At the rev-vdW-DF2 level, adsorbed layer of Ti atoms on Si/Ti-terminated Ti5Si3(0001) (cell cross-section 1.44 nm^2) (remark: not checked against measurements; lies above a mixture of thinner and denser layers in rev-vdW-DF2) shows a mean formation energy per adsorbate at 6.9 per nm², against Ti(s) of 0.04 eV, a mean formation energy per adsorbate at 8.3 per nm², against Ti(s) of 0.08 eV, a mean formation energy per adsorbate at 9.7 per nm², against Ti(s) of 0.09 eV and a mean formation energy per adsorbate at 11.1 per nm², against Ti(s) of 0.09 eV.

According to r2SCAN, a Ga atom (neighbours O at 1.90, 1.92, 1.93, 2.05 and 2.12 Å; nearest metal Ga at 2.90 Å; 3.71 Å from the defect) at an O vacancy (charge +1; the missing O was bonded to 3 Ga; nearest metals Ga at 1.7 Å, Ga at 2.0 Å, Ga at 2.3 Å, Ga at 3.3 Å and Ga at 3.3 Å) in am-Ga2O3 (remark: not checked against measurements; a learned potential made the glass; this method's Ga and In couplings were 30 to 70% too small in two measured radicals; the isotropic part lacks core polarization; this form is never the stable one in HSE06) has a Ga-69 isotropic HFCC of 87.0 MHz, a principal hyperfine parameter Aii(⁶⁹Ga), smallest by absolute value of 85.2 MHz, a gallium-69 principal hyperfine parameter A of intermediate magnitude of 85.6 MHz and a gallium-69 principal hyperfine parameter A of largest magnitude of 90.2 MHz.

According to PBEsol, TaMoN (space group P4/nmm) (r2SCAN structure) (remark: the lattice has imaginary phonons at 295 K in one or more functionals) has a ρ₀λ product along a (constant mean free path approximation) of 9.23 ×10⁻¹⁶ Ω m², a c-axis ρ₀λ figure of merit in the constant-mean-free-path approximation of 75.9 ×10⁻¹⁶ Ω m² and a resistivity times electron mean free path (same λ for all states, from the directional mean of the conductivity) of 13.1 ×10⁻¹⁶ Ω m².

At the r2SCAN level, the fcc Cu(111) / D022 Al3Nb(112) junction (stacking from bottom to top, 15:3 coincidence cell, strain ≤ 2.1%, close-packed rows rotated by 11° from one crystal to the next) (remark: this method missed its lab check; an idealized interface) shows a work of adhesion between the lower Cu and the upper Al3Nb of 2.85 J/m².

At the RPBE + harmonic transition-state theory on rescaled rev-vdW-DF2 geometries and vibrations level, nitrogen in-diffusion at Ru(0001) (3 N adatoms per cell (5.2 per nm²), the least tightly bound one going from its lowest-energy adsorbed state to its lowest-energy absorbed state up to 2.15 Å deep, the rest staying on the surface) (remark: not checked against measurements) shows a log₁₀(k/s⁻¹) at 200 °C of -17.0, a log₁₀(k/s⁻¹) at 300 °C of -11.8 and a log₁₀(k/s⁻¹) at 400 °C of -8.1.

At the HSE06+rVV10 on r2SCAN+rVV10 geometries level, an isolated Ir atom on suspended defect-free single-layer 2H-WSe2, strained 6% biaxially in tension (remark: not checked against measurements) shows a penetration barrier through the sheet from the most stable site of 1.89 eV.

According to RPBE//rev-vdW-DF2, the formation of cyclo[C(CH3)CH2CH2CHCH]* and H* from cyclo[C(CH3)CH2CH2CH2CH]* on the Si termination of PtSi(011) (lattice constants b < a < c) (remark: the saddle is mainly another motion than the bond's breaking) has a barrier height from the adsorbed reactant to the transition state of 1.12 eV and an Ea,app (from the gas-phase reactant) of 0.48 eV.

According to r2SCAN+rVV10 on r2SCAN geometries, an extra Ru atom in amorphous Si4O5N2 (charge +2, Fermi level at mid-gap, mean over cells' lowest sites) (remark: not checked against measurements; a learned potential made the glass) has a solution energy with bulk ruthenium as the reference state of 5.38 eV and an insertion energy relative to an isolated Ru atom of -1.29 eV.

According to transition-state theory with Eckart tunneling on ωB97M-V//ωB97X-D3(BJ), the gas-phase protolysis MoO2Br2 + CH3OH → MoO2(CH3O)Br + HBr (remark: this method missed its lab check on rates) has a log10 of the per-collision reaction probability at 100 °C in the high-pressure limit of -9.7, a log10 of the per-collision reaction probability at 200 °C in the high-pressure limit of -8.8, a log10 of the per-collision reaction probability at 300 °C in the high-pressure limit of -8.1 and a log10 of the per-collision reaction probability at 400 °C in the high-pressure limit of -7.6.

At the r2SCAN+rVV10 level, indium- and gadolinium-codoped wurtzite AlN, with 16.7% and 16.7% of cation sites occupied, respectively (zero pressure, one Al32In8Gd8N48 SQS) shows a basal-plane static dielectric constant at fixed strain of 9.97 and a κ33 (static, fixed strain) of 11.81.

According to PBEsol, the Ta (bcc) Σ57[1-10](558) STGB (remark: the same calculation in r2SCAN missed its lab check; may depend on the cell's size) has an EGB of 1.081 J/m².

At the transition-state theory on HSE06-D3(BJ)//r2SCAN+rVV10 level, the reaction [C2H3O2]* + MoO2Cl2 → Cl* + [C2H3O2]MoO2Cl at a full inhibitor layer of acetic acid (bound by AcOH + OH* → C2H3O2* + H2O; 3.4 per nm²) on amorphous SiO2 with 4.1 OH/nm² (lateral cell area 1.45 nm², under 10 Pa of gas) (remark: not checked against measurements; a higher saddle may lie on the way; an unconfirmed saddle; one patch of a glass that a learned potential made; the slab has a lower form; with estimated vibrations) shows a log k (base 10, k in s⁻¹) for the surface reaction from the adsorbed state at 400 °C of 0.7.

According to HSE06, yttrium in an interstitial position in diamond cubic silicon (space group Fd-3m, cubic) (charge +1, spin 1, about C3v symmetry, nucleus: Si with 4 Si at 2.35 to 2.36 Å, 5.97 Å from the atom with the most spin, mean of 6 alike) (remark: the ground state is unsure) has a net spin within the atom's Voronoi cell of 0.006 electrons, a s contribution to the site's PAW-sphere spin magnetisation of 0.001 electrons and a net p-electron spin within the atom's projector augmented-wave sphere of 0.001 electrons.

At the B2GP-PLYP-D3(BJ)//ωB97X-D3(BJ) level, the YBr + Br⁺ + 2e⁻ channel in the electron ionization of gas-phase YBr2 (remark: not checked against measurements) shows a thermodynamic energy threshold E_thr at 0 K of 16.05 eV.

According to HSE06-D3(BJ)//r2SCAN+rVV10, the etch step *Ge + *OH + HF(g) → *Ge-F + H2O(g) (HF turning OH into H2O; once the site has reacted with 1 HF) on pristine rutile GeO2(110) (1.07 nm^2 surface supercell) (remark: not checked against measurements; a better way to the gas may need less; sensitive to the slab's thickness) has a product desorption energy of 1.98 eV.

According to transition-state theory on r2SCAN+rVV10, the reaction [C4H9O3P]H* + MoO2Cl2 → [C4H9O3P]MoOCl2(OH)* at a full inhibitor layer of butylphosphonic acid (bound by BuPO3H2 → PC4H10O3* + ½ H2; 5.4 per nm²), less one molecule per cell, on bare (110) face of tungsten (lateral cell area 1.48 nm², under 10 Pa of gas) (remark: not checked against measurements; from a constrained structure, not a true saddle; its electronic state is in doubt; other bonds change too; the adsorbed precursor is ionized, so this holds only at about one per cell; the reference layer relaxed to a lower form; the top may be a constrained point on the way into the layer; with estimated vibrations) has a base-10 logarithm of the per-site net rate in s⁻¹ at 250 °C, assuming no competing reactions of 4.2, a base-10 logarithm of the per-site net rate in s⁻¹ at 400 °C, assuming no competing reactions of 4.2 and a base-10 logarithm of the per-site net rate in s⁻¹ at 550 °C, assuming no competing reactions of 4.0.

According to LDA, the polar Pca2₁ phase of HfO2 with 12.5 cat.% Te (mechanically free, single Hf28Te4O64 SQS, monodomain, long axis as 1, polarization as 3, sign of P taken from the fluorite reference) (remark: not checked against measurements; functionals disagree widely) has a d33 piezoelectric coefficient of -1.2 pm/V and a film piezoelectric modulus d33,f under substrate clamping, along c of -2.64 pm/V.

According to rev-vdW-DF2 on r2SCAN+rVV10 geometries, the reaction Si-O + NH3 → Si-NH2 + H-O of one molecule with one Si-O bond in amorphous MgSiO3 (at one 1.65 Å bond picked for a low transition state, with the attacked Si bonded to 4 O, and the leaving O to 1 Si and 2 Mg at angles of 93° and 113° to the bond) (remark: not checked against measurements; a learned potential made the glass; other bonds change too; the search is unsure in glasses with a metal) has an energy of the molecular precursor state relative to the gas-phase molecule plus the empty glass of -0.73 eV.

According to transition-state theory on ωB97M-V//r2SCAN+rVV10, the reaction N-H* + SiMe3Cl → N-SiMe3* + HCl (first ligand exchange) on β-Si3N4(0001) with 6.0 NH2 and 6.0 NH per nm² (1.50 nm² cell) (remark: r2SCAN+rVV10 missed its lab check on barriers) has a log10 k (s⁻¹) for barrier crossing from the adsorbed state, 300 °C of 2.0 and a log10 k (s⁻¹) for barrier crossing from the adsorbed state, 400 °C of 3.3.

At the B2GP-PLYP-D3(BJ)//ωB97X-D3(BJ) level, the gas-phase dissociative electron attachment e⁻ + SiHMe2 → SiMe2⁻ + H (remark: not checked against measurements) shows a thermodynamic energy threshold E_thr at 0 K of 2.40 eV.

According to r2SCAN ΔSCF on r2SCAN+rVV10 geometries, a surface Zn atom (bonded to 2 O and 2 F; 1.2 Å below the surface's top heavy atom; one of 4 alike) of fluorinated wurtzite ZnO(10-10), with 11.9 F per nm² (remark: its lab check passed, but had no case like this; the surface is metastable, as it has a lower form; its calibration, in a metal, may not carry over) has a Zn 2p3/2 XPS binding energy on the vacuum scale with single-line experimental calibration of 1028.17 eV.

According to r2SCAN, O migration by the interstitial mechanism in TiAl (space group P4/mmm) (at the highest saddle for diffusion in three dimensions, O next to 2 Al and 2 Ti) (remark: run without spin, though r2SCAN would give the crystal moments) has a QTAIM atomic charge q(O) of -1.61 e and an O Bader volume of 11.4 Å3.

According to PBEsol on r2SCAN+rVV10 geometries, an unsupported 6-cation-layer ZrO2 (010) slab cleaved from the monoclinic P21/c phase (3 H2O adsorbed on each surface per 27 Å² cell) (remark: not checked against measurements; some molecules are loosely bound and turn easily; sensitive to the arrangement of H) has an absolute difference in E_vac between the top and bottom surfaces of 0.02 eV.

At the PBEsol on rescaled r2SCAN geometries level, interstitial O in Os (space group P63/mmc) (under 1 bar of O2, if no compound forms) (remark: the same calculation in r2SCAN missed its lab check on heats of solution) shows a log10 of the oxygen solubility (atoms per host atom) at 100 °C of -39.7, a log10 of the oxygen solubility (atoms per host atom) at 400 °C of -24.2 and a log10 of the oxygen solubility (atoms per host atom) at 800 °C of -17.0.